At the r2SCAN level, TaTiVSi6 (Fmm2) shows a formation energy of -0.34 eV/atom.
At the HSE06 level, rucklidgeite (PbBi2Te4) (R-3m) (remark: doubtful: it includes the strain energy of another functional's geometry) shows a formation energy of -0.32 eV/atom. As measured, it has a formation enthalpy of -168.5 kJ/mol (298 K).
At the BLYP level, MgFeO₂ (P4/mmm, tetragonal) shows a formation energy of -1.93 eV/atom.
According to AM05, Cs4AuCuAs2 (C2/m) has a formation energy of -0.35 eV/atom.
At the LDA level, BaSrZrPdO₆ (F4̄3m, cubic) shows a formation energy of -2.81 eV/atom.
According to PBEsol, AsTaO₄ (I4₁/a, tetragonal) has a formation energy of -1.95 eV/atom.
According to LAK, NbMn (Pm-3m) has a formation energy of 0.25 eV/atom.
At the HSE06 level, BaPbS₂ (Pm, monoclinic) shows a formation energy of -1.43 eV/atom.
According to rSCAN, LiTcF₆ (Fm3̄m, cubic) has a formation energy of -2.45 eV/atom.
At the PBEsol level, Sc₃Hf₂AlRh₆ (Immm, orthorhombic) shows a formation energy of -0.96 eV/atom.
According to SevenNet-l3i5 (machine-learned potential), Zr₂CSb (P6₃/mmc, hexagonal) has a formation energy of -0.85 eV/atom.
At the PBEsol level, Rb₂Li₂ThO₄ (C2/m, monoclinic) shows a formation energy of -2.33 eV/atom.
According to PBEsol, Zn3CdHg2Se4Te2 (Cm) has a formation energy of -0.39 eV/atom.
According to PBEsol, BaZrIr (P4/nmm, tetragonal) has a formation energy of -0.46 eV/atom.
At the HSE06 level, PtNi₃Al₄ (Cmmm, orthorhombic) shows a formation energy of -0.82 eV/atom.
According to r2SCAN, MgCdZn2Te4 (P-42m) has a formation energy of -0.67 eV/atom.
According to r2SCAN+rVV10, Ge₄F₄I₃Br (Cm, monoclinic) has a formation energy of -1.37 eV/atom.
According to r2SCAN-L, Sr2ZnO2Br2 (C2/m) has a formation energy of -2.37 eV/atom.
At the r2SCAN level, Zn₂GeSiAs₄ (I4̄, tetragonal) shows a formation energy of -0.26 eV/atom.
At the PBEsol level, Rb2ScCl5 (P4/mmm) shows a formation energy of -2.14 eV/atom.
At the LDA level, Pt5In (P-62m) shows a formation energy of -0.17 eV/atom.
According to HSE06, CaPdRhP₂ (I4̄m2, tetragonal) has a formation energy of -1.01 eV/atom.
At the r2SCAN+SOC level, Ag₄SrSb₂ (R3̄m, rhombohedral) shows a formation energy of -0.36 eV/atom.
At the rSCAN level, ordered Mg₀.₇₅Cd₀.₂₅O (R3̄m, rhombohedral) shows a formation energy of -2.56 eV/atom.
According to r2SCAN+SOC, HfZr₂CN₂ (I4mm, tetragonal) has a formation energy of -1.68 eV/atom.
According to HSE06, HfAg₂Zn (Fm3̄m, cubic) has a formation energy of -0.01 eV/atom.
At the vdW-DF-cx level, Y₃Hf₂ZrP₆ (C2/m, monoclinic) (remark: doubtful: it includes the strain energy of another functional's geometry) shows a formation energy of -1.55 eV/atom.
According to vdW-DF3-opt1, Rb₂Mg₂PBi (P4mm, tetragonal) (remark: doubtful: it includes the strain energy of another functional's geometry) has a formation energy of -0.58 eV/atom.
At the r2SCAN level, LaGa₆Pd (P4/mmm, tetragonal) shows a formation energy of -0.58 eV/atom.
At the PBEsol level, In₂Ga₃As₂Sb₃ (R3m, rhombohedral) shows a formation energy of -0.12 eV/atom.
At the r2SCAN level, Cs₃AuCl₂ (I4/mmm, tetragonal) shows a formation energy of -1.60 eV/atom.
At the PBEsol level, Au₂Zn₄GeSi (P6̄m2, hexagonal) shows a formation energy of 0.12 eV/atom.